DFT results

- the reaction N2H4* → 2 NH2* on Mo(321) precovered with 2.7 CH2CHCH2 per nm², 1.11 nm² cell: RPBE//rev-vdW-DF2 (remark: any barrier to entering the layer is left out) transition-state energy referenced to the vapor-phase reactant -0.12 eV